DFT results

AlB2-type TiB2 (space group P6/mmm), neutral C interstitial, 24-atom cell by LDA -> density of states within about 0.4 eV of the Fermi energy 0.190 states/eV per atom
LiSbO3 (space group R-3), (11-20) surface, 10.4 Å film by r2SCAN -> surface energy σ 1.45 J/m2
InBP2 (space group P3m1), (11-20) surface, 7.3 Å film by PBE -> ionization energy 4.84 eV
YCuZnP2 (space group P3m1), Sr substituting for Y, 1 in 6 by LDA (remark: doubtful: it includes the strain energy of another functional's geometry) -> substitution energy 1.07 eV
MnReGe₂ (space group P2₁, No. 4), (001) face, slab thickness = 9.6 Å by r2SCAN -> magnetization M 0.57 μ_B/atom
WReS₃Te (space group P2₁/m, No. 11), Se_S defect (site 3 of 3), 1 out of 12 by r²SCAN+rVV10 -> density of states within about 0.4 eV of the Fermi energy 0.356 states/eV per atom
ordered InSb₃Se₃Te₂.₅S₀.₅, free-standing 2D crystal by PBEsol -> ionization energy 5.36 eV
orthorhombic PdSn, (100) face, slab thickness = 9.3 Å by PBE -> vacuum work function 4.26 eV